First-principles data

When ZnTe (cubic ZnS type, F-43m) is measured, the bulk modulus is 51 GPa (mean cation polyhedral modulus, equals crystal's by symmetry). With r2SCAN, we obtain for wurtzite zinc telluride (space group P6_3mc) a bulk modulus B0 of 49 GPa.

With r2SCAN+U, we obtain for BaCoTeO6 (space group P312) a bulk modulus B0 of 104 GPa.

Calculations on LiCu2S2 (space group P-3m1) with r2SCAN yield a bulk modulus B0 of 62 GPa.

With r2SCAN+rVV10, we obtain for Y2Zr3Ge4 (space group P2_1/c) a bulk modulus B0 of 111 GPa.

Calculations on Ti2FeRu3Rh2B2 (space group Pbam) with r2SCAN yield a bulk modulus B0 of 254 GPa.

Calculations on IrZnIn (space group Pnma) with r2SCAN yield a bulk modulus B0 of 129 GPa.

With r2SCAN, we obtain for CaGe2O5 (space group P-1) a bulk modulus B0 of 135 GPa.

With r2SCAN, we obtain for Mn6Si2B (space group P-62m) a bulk modulus B0 of 133 GPa.

With r2SCAN, we obtain for BaGdCl5 (space group C2/c) a bulk modulus B0 of 42 GPa.

In experiments on Ag (Fm-3m), the bulk modulus is 104 GPa (fcc, 293 K, adiabatic). With r2SCAN+rVV10, we obtain for metallic silver (space group Fm-3m) a bulk modulus B0 of 113 GPa.

Calculations on Hf6Co7Al16 (space group Fm-3m) with r2SCAN yield a bulk modulus B0 of 144 GPa.

With r2SCAN+rVV10, we obtain for defect chalcopyrite zinc indium selenide a bulk modulus B0 of 38 GPa.

Calculations on Li2W2O7 (space group P-1) with r2SCAN+rVV10 yield a bulk modulus B0 of 65 GPa.

With r2SCAN, we obtain for CuNiPdO4 (space group Imma) a bulk modulus B0 of 179 GPa.

Calculations on Y3U2O10 (space group C2/m) with r2SCAN yield a bulk modulus B0 of 193 GPa.

With r2SCAN, we obtain for Sc2GaAs (space group Cmcm) a bulk modulus B0 of 84 GPa.

With r2SCAN, we obtain for NiPtO2 (space group R-3m) a bulk modulus B0 of 225 GPa.

Calculations on ZrV3O9 (space group Cc) with r2SCAN+U yield a bulk modulus B0 of 35 GPa.

Calculations on Rb2KYF6 (space group P2_1/c) with r2SCAN yield a bulk modulus B0 of 34 GPa.

With r2SCAN, we obtain for SrCeN2 (space group R-3m) a bulk modulus B0 of 124 GPa.

Calculations on Ca2Cu3O5 (space group Cmmm) with r2SCAN+rVV10 yield a bulk modulus B0 of 133 GPa.

Calculations on TlLuS2 (space group R-3m) with r2SCAN yield a bulk modulus B0 of 52 GPa.

With r2SCAN+rVV10, we obtain for MoIn31Sn16S16 (space group P2) a bulk modulus B0 of 43 GPa.

Calculations on TiPtZn2 (space group F-43m) with r2SCAN yield a bulk modulus B0 of 162 GPa.

Calculations on Hg2SnSiP4 (space group I-4) with r2SCAN yield a bulk modulus B0 of 74 GPa.

Calculations on LiCu6Al3 (space group P2_1/m) with r2SCAN yield a bulk modulus B0 of 116 GPa.

With r2SCAN, we obtain for Ba5La3Te8 (space group R-3m) a bulk modulus B0 of 40 GPa.

Calculations on Pd15AgSn4 (space group P4/mmm) with r2SCAN yield a bulk modulus B0 of 164 GPa.

Calculations on FeCo4Al3 (space group Im-3m) with r2SCAN yield a bulk modulus B0 of 202 GPa.

With r2SCAN+rVV10, we obtain for AgIn3As2Se2 (space group P-4m2) a bulk modulus B0 of 56 GPa.

With r2SCAN, we obtain for La4Ga3Ge (space group Pmm2) a bulk modulus B0 of 53 GPa.

With r2SCAN, we obtain for ScNi12B6 (space group Cmc2_1) a bulk modulus B0 of 203 GPa.